Task: estimate the PET-MAD-S 1.6 (machine-learned potential) result for monoclinic SnMgGe2N4 (space group Cm, no. 8).
Answer: lowest zone-centre optic mode frequency (negative when imaginary) -100.9 1/cm

Task: estimate the GFN1-xTB (tight binding) result for tetragonal platinum monosulfide (+1% (100) biaxial strain).
Answer: lowest zone-centre optic mode frequency (negative when imaginary) 75.20 1/cm

Task: estimate the MACE-MPA-0 (machine-learned potential) result for tetragonal ZnHgBa2O4 (space group P4/mmm, no. 123).
Answer: lowest zone-centre optic mode frequency (negative when imaginary) 45.48 1/cm

Task: estimate the DFT (LDA) result for 1T-titanium(IV) sulfide (remark: doubtful).
Answer: lowest zone-centre optic mode frequency (negative when imaginary) 211.9 1/cm

Q: What does MACE-MPA-0 (machine-learned potential) give for tetragonal NbHf3N4 (space group P4/mmm, no. 123)?
A: The lowest zone-centre optic mode frequency (negative when imaginary) is 75.82 1/cm.

Task: estimate the rev-vdW-DF2 result for hexagonal-diamond germanium.
Answer: lowest zone-centre optic mode frequency (negative when imaginary) 47.03 1/cm

Task: estimate the DFT-PBE result for rock salt lithium hydride (under uniaxial strain of +3% in the [110] direction, other dimensions fixed).
Answer: lowest zone-centre optic mode frequency (negative when imaginary) 529.0 1/cm

Task: estimate the PET-OMat-S (machine-learned potential) result for MgAgZn2 (space group Fm-3m).
Answer: lowest zone-centre optic mode frequency (negative when imaginary) 110.7 1/cm

Task: estimate the DFT-PBE result for Cs2PdAs2 (space group Cmcm).
Answer: lowest zone-centre optic mode frequency (negative when imaginary) 31.08 1/cm

Task: estimate the DFT-PBEsol result for a free-standing 2D crystal of WSSe (both in-plane lattice constants changed by +1.5%).
Answer: lowest zone-centre optic mode frequency (negative when imaginary) 200.5 1/cm

Task: estimate the CHGNet 0.3.0 (machine-learned potential) result for Hf2Ag (space group I4/mmm) (-1.5% biaxial strain in the (001) plane) (remark: doubtful: it relaxed to a cell whose proportions differ from the given one's by over 8%).
Answer: lowest zone-centre optic mode frequency (negative when imaginary) 69.85 1/cm

Task: estimate the PET-OMat-S (machine-learned potential) result for trigonal HfSi7C8 (space group P3m1, no. 156).
Answer: lowest zone-centre optic mode frequency (negative when imaginary) -70.41 1/cm

Task: estimate the PET-OMAD-S (machine-learned potential) result for a free-standing 2D crystal of BiSbSeTe2 (both in-plane lattice constants changed by +2%).
Answer: lowest zone-centre optic mode frequency (negative when imaginary) 38.22 1/cm

In the lab, unstrained SrTiO3 (Pm-3m) shows an electronic permittivity of 6.1 (refractive index squared). In the lab, unstrained SrTiO3 (cubic perovskite, Pm-3m) shows a refractive index of 2.38 (at 633 nm, 298 K).
Q: What does DFT-PBEsol give for tausonite (STO) (-1.2% uniaxial deformation along [110])?
A: The lowest zone-centre optic mode frequency (negative when imaginary) is -90.16 1/cm, the mean high-frequency relative permittivity is 6.349 and the zero-frequency electronic refractive index (directional average) is 2.520.

Task: estimate the DFT-PBEsol result for cubic rubidium lead triiodide.
Answer: lowest zone-centre optic mode frequency (negative when imaginary) -30.24 1/cm and birefringence (ne − no) 0.000

When unstrained SiC (3C, F-43m) is measured, the electronic permittivity is 6.52 (index squared extrapolated to zero photon energy, refractive index extrapolation). When unstrained SiC (zincblende, F-43m) is measured, the refractive index is 2.6. When unstrained SiC (α (4H or 6H)) is measured, the size of the birefringence is 0.043 (single crystal, at 589 nm).
Task: estimate the DFT-PBEsol result for 3C-silicon carbide (+1% (111) biaxial strain).
Answer: lowest zone-centre optic mode frequency (negative when imaginary) 766.0 1/cm, mean high-frequency relative permittivity 7.122, zero-frequency electronic refractive index (directional average) 2.669 and birefringence (ne − no) -0.017

Task: estimate the SevenNet-l3i5 (machine-learned potential) result for Ta2WVP4 (space group P3m1).
Answer: lowest zone-centre optic mode frequency (negative when imaginary) 80.75 1/cm

Q: What does MACE-MPA-0 (machine-learned potential) give for rhombohedral CoMnZr2Se2 (space group R3m, no. 160)?
A: The lowest zone-centre optic mode frequency (negative when imaginary) is 79.40 1/cm.

Q: What does PET-OMAD-S+D3(BJ) (machine-learned potential) give for CuPt-ordered Ga2PAs (space group R3m) (on the lattice of Al2PAs)?
A: The lowest zone-centre optic mode frequency (negative when imaginary) is 61.89 1/cm.

Q: What does PBE+D3(BJ) give for trigonal ordered In0.75Ga0.25Se (space group P3m1, no. 156) (-2% (0001) biaxial strain)?
A: The lowest zone-centre optic mode frequency (negative when imaginary) is 18.74 1/cm.

Task: estimate the EAM (force field) result for orthorhombic Cu6WTi (space group Pmm2, no. 25).
Answer: lowest zone-centre optic mode frequency (negative when imaginary) 50.52 1/cm

Task: estimate the DFT-PBEsol result for Al4PAs3 (space group P-43m) (+1% uniaxial strain along [001]).
Answer: lowest zone-centre optic mode frequency (negative when imaginary) 94.71 1/cm

Task: estimate the DFT (LDA) result for a free-standing 2D crystal of antimony(III) telluride (Sb2Te3) (both in-plane lattice constants changed by +3%).
Answer: lowest zone-centre optic mode frequency (negative when imaginary) 48.24 1/cm

Task: estimate the PET-OMat-S (machine-learned potential) result for Ca4SbNbS8 (space group C2/m).
Answer: lowest zone-centre optic mode frequency (negative when imaginary) -123.0 1/cm

Task: estimate the DFT-PBEsol result for Ti3N2P2 (space group P21/m).
Answer: lowest zone-centre optic mode frequency (negative when imaginary) -143.4 1/cm

Q: What does BLYP give for half-Heusler yttrium palladium bismuthide (+3% uniaxial deformation along [110])?
A: The lowest zone-centre optic mode frequency (negative when imaginary) is 101.5 1/cm.

Q: What does DFT-PBE give for ScLuO3 (space group P3m1)?
A: The lowest zone-centre optic mode frequency (negative when imaginary) is 141.5 1/cm, the mean high-frequency relative permittivity is 4.697, the zero-frequency electronic refractive index (directional average) is 2.167 and the birefringence (ne − no) is -0.072.

Q: What does SevenNet-l3i5 (machine-learned potential) give for rhombohedral TiPtN2 (space group R-3m, no. 166) (remark: doubtful: it relaxed to a cell whose proportions differ from the given one's by over 8%)?
A: The lowest zone-centre optic mode frequency (negative when imaginary) is -100.9 1/cm.

Task: estimate the DFT-PBE result for rhombohedral Al2In2AsSb3 (space group R3m, no. 160).
Answer: lowest zone-centre optic mode frequency (negative when imaginary) 29.17 1/cm

Task: estimate the SevenNet-0 (machine-learned potential) result for tetragonal BiTiSr2O6 (space group P4/mmm, no. 123).
Answer: lowest zone-centre optic mode frequency (negative when imaginary) -289.8 1/cm

Q: What does PET-OMAD-S (machine-learned potential) give for Hf3TiS8 (space group I-42m)?
A: The lowest zone-centre optic mode frequency (negative when imaginary) is -54.24 1/cm.

Task: estimate the DFT-r2SCAN result for trigonal magnesium antimonide (-0.5% (11-20) biaxial strain).
Answer: lowest zone-centre optic mode frequency (negative when imaginary) 77.79 1/cm